[rev-vdW-DF2] COOH adsorbed on the Mo(110) surface precovered with 8.9 × 10^14 Cl atoms/cm², 1.12 nm² cell (remark: the layer rearranges into a higher form than its reference, and a lower one may exist): d_min(O–Mo), adsorbate O to surface Mo = 2.17 Å, d_min(C–Mo), adsorbate C to surface Mo = 2.11 Å, longest O-C bond length in the adsorbate = 1.34 Å, d(O–H) in the adsorbate = 0.98 Å